Simulation summary

Sb2RuAlO6 [C2/m] (at 12 GPa) was studied in GGA-PBEsol, where its longest Al–X distance (X = first-shell neighbor) equals 1.914 Å and its relative change in volume ΔV/V0 equals -6.833 %.
Within GGA-PBE, monoclinic ordered Sc0.8Al0.2N [C2/m] (-1.5% biaxial strain in the (010) plane) is found to have a longest Al–X distance (X = first-shell neighbor) of 2.147 Å and a strain along the (010) plane normal of 0.726 %.
Within GGA-PBE, orthorhombic Sc2InAl3N6 [Amm2] (+1% biaxial strain in the (001) plane) (remark: doubtful) is found to have a longest Al–X distance (X = first-shell neighbor) of 2.221 Å.
Within GGA-PBEsol, orthorhombic Sc4Al3N7 [Immm] (+1.2% biaxial strain in the (001) plane) is found to have a longest Al–X distance (X = first-shell neighbor) of 2.211 Å and a strain along the (001) plane normal of -0.483 %.